Simulation summary

Calculations on the gas-phase reaction Ta(OH)$_{3}$I$_{2}$ + H$_{2}$O → Ta(OH)$_{4}$I + HI with PW6B95-D3(BJ)//ωB97X-D3(BJ) (remark: the same calculation in ωB97M-V missed its lab check on transition metals' reaction enthalpies) yield a reaction enthalpy at 298 K of -1.2 kJ/mol.
With ωB97M-V//ωB97X-D3(BJ), we obtain for the gas-phase silylation Ni(CH2CHCH2)Cp + SiHCl3 → Ni(SiCl3)Cp + CH3CHCH2 (remark: not checked against measurements; a ground state's spin is unsure) a reaction enthalpy at 298 K of 35.7 kJ/mol, a Gibbs energy of reaction at 100 °C and 1 bar of 18.9 kJ/mol, a Gibbs energy of reaction at 200 °C and 1 bar of 15.4 kJ/mol, a Gibbs energy of reaction at 300 °C and 1 bar of 12.1 kJ/mol and a Gibbs energy of reaction at 400 °C and 1 bar of 9.0 kJ/mol.